[DFT (PBEsol)] Ba2Cs2STe2 (space group #12), lattice fixed to that of Cs2Pb2STe2: mh* (harmonic average over directions) = 1.830 m0
[revTPSS] AlB4N3P2 (space group #160) (remark: doubtful: the gap is so narrow that the bands may be inverted): mh* (harmonic average over directions) = 0.388 m0